Computed values

| compound | system | functional | N↑ − N↓ in the atom's Voronoi cell [electrons] |
|---|---|---|---|
| rutile tin dioxide | Ga–Nb complex (Ga_Sn–Nb_Sn), charge +1, spin 1/2, about Cs symmetry, nucleus: Sn with 6 O at 2.06 to 2.07 Å, 4.67 Å from the atom with the most spin | PBEsol on HSE06 geometries | -0.001 |